Simulation summary

Within HSE06-D3(BJ)//r2SCAN+rVV10, the reaction H* + H* → H2(g) (recombinative desorption) at the two atoms of one dimer (Si-H and C-H) on otherwise unpassivated Si(001)-(2×1) (2.36 nm² slab cell) (remark: not checked against measurements) is found to have a reaction energy (to the separated products) of 2.28 eV, a reaction energy (to the adsorbed products, before desorption) of 2.21 eV and a desorption energy of the gaseous product of 0.07 eV.
cyclo[CCH2CH2CH(O)CHCH2CH2CH]* + * → cyclo[CCH(O)CH2CH2CCHCH2CH2]* + H* over Rh(211) was studied in RPBE//rev-vdW-DF2 (remark: not checked against measurements), where its reaction energy (each species adsorbed separately) equals 0.31 eV.
An O atom (bonded to 1 In, 1 Ga and 1 Zn at 1.84 to 2.04 Å) in amorphous InGaZnO4 quenched at 270 K/ps (sample 1, generated by quenching, no defect introduced) was studied in LAK on r2SCAN geometries (remark: such values missed their lab check; a learned potential made the glass), where its quadrupole coupling C_Q of ¹⁷O equals 5.36 MHz.
Within RPBE, Si substituting for Co at the coincidence interface of Si-terminated CoSi2(111) with Ta-terminated WC-type TaN(0001) (1 antisite/0.86 nm², 7:12 surface-cell match, twist angle 10.9°, strain in TaN of -2.2% and -2.2%) (remark: not checked against measurements; an idealized interface, with no sites tried inside the TaN) is found to have a segregation energy from a substitutional site in bulk CoSi2 (negative if bound) (most stable site) of -0.45 eV.